PBE+D3(BJ) gives ordered Sn0.2Si0.8C (space group I-4m2, No. 119) a calculated max. energy gap near EF of 1.132 eV and a calculated gap between the highest occupied and lowest unoccupied levels of 1.132 eV.
PBE+D3 gives a (100) slab of lithium metagermanate (Li2GeO3) (space group Cmc2_1, No. 36) (9.6 Å film) an ionisation energy of 6.32 eV.
MACE-MPA-0 (machine-learned potential) predicts that the neutral O self-interstitial (O_i) in alpha-cristobalite silicon dioxide (space group P4_12_12, No. 92) (24-atom cell, O-rich) has a formation energy E_f of 1.78 eV.
PBE gives a Sc atom occupying a Lu lattice site (Sc_Lu) in lanthanum lutetium oxide (LaLuO3) (space group P3m1, No. 156) (1 in 6) an a of 3.756 Å, a cell parameter along the c axis of 5.998 Å, a mean dopant–neighbour distance over the 4 closest atoms of 2.074 Å and a ΔV_atom/V_atom of -0.407 %.
PBE gives the (110) surface of AlN (space group F-43m) (6.2 Å film) (remark: doubtful: it includes the strain energy of another functional's geometry) a γ_surf of 2.27 J m-2.
rev-vdW-DF2 predicts that a sheet of CdMnCl4 (space group P2/m) (1 layer) has an energy of cleavage of 0.20 J m-2.
rSCAN gives a two-dimensional crystal of GeSbScTe4 (space group R3m, No. 160) (2 layers) (remark: doubtful) an ionisation energy of 4.76 eV.
PBE+D3 gives ordered AlP0.5As0.5 (space group Cm, No. 8) a calculated max. energy gap near EF of 1.420 eV and a calculated gap between the highest occupied and lowest unoccupied levels of 1.420 eV.